ordered Cd$_{0.6}$Hg$_{0.4}$Te [Cm], Bi on the Cd site (site 3 of 3), 1 of 9 replaced
functional: DFT (PBE)
remark: doubtful
lattice constant a: 8.220 Å
lattice constant b: 4.744 Å